Simulation summary

Within MACE-MPA-0 (machine-learned potential), Co2PtNiAl2 [P4mm] (remark: without LO-TO splitting) is found to have a top zone-centre optical mode of 309 cm-1. The (111) facet of GaRh3 [Pm-3m] (8.8 Å film) was studied in hybrid DFT (HSE06) (remark: doubtful: it includes the strain energy of another functional's geometry), where its surface energy σ equals 1.63 J m⁻². The (110) surface of ZrRuRhGa [F-43m] (8.8 Å film) was studied in DFT (r2SCAN), where its density of states within about 0.2 eV of the Fermi energy equals 0.444 states/eV per atom. V_O× in TlOsO3 [R-3] (40-atom cell) was studied in DFT (r2SCAN) (remark: doubtful), where its net magnetic moment of the simulation cell (spin only) equals 8 Bohr magnetons and its highest spin magnetic moment among all atomic sites equals 1.348 Bohr magnetons. Within r2SCAN+SOC, W substituting for Nb (site 2 of 2) in Nb2C [Pnma] (1 in 16) is found to have a density of states within about 0.4 eV of the Fermi energy of 0.331 states/eV per atom. Within BEEF-vdW, B_Si (site 1 of 4) in MoWSi4C6 [P3m1] (1 in 16) (remark: doubtful: it includes the strain energy of another functional's geometry) is found to have an energy of substitution of 1.53 eV. Al_Mn× in AlPd6Mn [P4/mmm] (32-atom cell, from the pure elements) was studied in BEEF-vdW (remark: doubtful: it includes the strain energy of another functional's geometry), where its defect formation energy equals -1.27 eV. B_Ge× in Co6BGe2 [P-62m] (27-atom cell) was studied in DFT (PBEsol), where its density of states within about 0.4 eV of the Fermi energy equals 1.141 states/eV per atom, its spin polarisation in the vicinity of the Fermi level equals -51.99 %, its net magnetic moment of the simulation cell (spin only) equals 16.99 Bohr magnetons and its highest spin magnetic moment among all atomic sites equals 1.133 Bohr magnetons.